rhombohedral IGZO (space group R3m), vanadium-for-Zn substitution, ordered structure, +3 charge state, defect concentration 1×10²⁰ cm⁻³, electron-phonon scattering neglected by r2SCAN + T-matrix and Boltzmann transport (remark: this method missed its lab check on dopants that give free carriers; the defect's scattering is probably a little low; the real, disordered material conducts heat much less well) → 300 K lattice thermal conductivity k⊥c 18.7 W m-1 K-1, lattice thermal conductivity along the c axis at 300 K 13.7 W m-1 K-1